Simulation summary

rSCAN gives HfWO4 (P4/mmm) (biaxial ε_∥ = +3%, (110) plane) an electronic DOS in a window of about ±0.2 eV centered on the Fermi energy of 0.786 states/eV per atom.
SCAN gives Hf2Ru3N5 (I4/mmm) an electronic DOS in a window of about ±0.2 eV centered on the Fermi energy of 0.874 states/eV per atom and a largest single-site spin moment (m_max) of 0.002 Bohr magnetons.
revPBE predicts that fcc gold has an electronic DOS in a window of about ±0.2 eV centered on the Fermi energy of 0.289 states/eV per atom, a mean Fermi speed of 13.55 10⁵ m/s, a shear modulus (VRH average) of 23.25 GPa, an isotropic Young's modulus in the Voigt–Reuss–Hill (VRH) scheme of 65.71 GPa, an elastic tensor component C11 of 141.1 GPa and an elastic tensor component C12 of 118.8 GPa. As measured, it has a shear modulus of 27 GPa (fcc), a Young's modulus of 79 GPa (annealed), a C11 of 186 GPa (fcc, single crystal, 298 K) and a C12 of 157 GPa (fcc, single crystal, 298 K).
DFT (PBE) gives TiCoGa5 (P4/mmm) (+1% uniaxial strain along [001]) an electronic DOS in a window of about ±0.2 eV centered on the Fermi energy of 0.414 states/eV per atom, an elastic strain energy of 0.553 meV atom⁻¹ and a uniaxial tensile stress (negative in compression) of 1.392 GPa.
DFT (r2SCAN) predicts that HfCo2 (Fd-3m) has an electronic DOS in a window of about ±0.2 eV centered on the Fermi energy of 0.481 states/eV per atom, a degree of spin polarisation around E_F of 2.45 % and a largest single-site spin moment (m_max) of 1.222 Bohr magnetons.
LDA+SOC gives GaB2N2Sb (Cm) (pressurized to 4 GPa) an electronic DOS in a window of about ±0.2 eV centered on the Fermi energy of 0.316 states/eV per atom.
DFT (PBEsol) predicts that Sr2MnFeO6 (Fm-3m) (remark: doubtful) has an electronic DOS in a window of about ±0.2 eV centered on the Fermi energy of 0.283 states/eV per atom and a degree of spin polarisation around E_F of 54.73 %.
LAK gives HfTa3Si2Ge2 (Pm) (pressurized to 3 GPa) an electronic DOS in a window of about ±0.2 eV centered on the Fermi energy of 0.478 states/eV per atom.